Computed values

DFT (PBEsol) run on PtNi3Al4 [P4/mmm], +3.6% shear strain between [001] and [110] finished: density of states within about 0.2 eV of the Fermi level = 0.407 states/eV per atom, energy relative to the unstrained cell = 5.314 meV/atom, shear stress = 3.981 GPa
r2SCAN+D3(BJ) run on beta-GaSe, under 1.5 GPa pressure finished: mean electron mass = 0.34 electron masses [experiment: GaSe (hexagonal, P63/mmc) at ambient pressure: electron mass = 1.6 m_e (along c)]